DFT results

AgAlSSe [I2$_{1}$2$_{1}$2$_{1}$, #24]; the Bethe-Salpeter equation for an X-ray absorption spectrum (on r²SCAN's bands); BSE absorption cross-section at the first S K-edge peak 0.28 Mb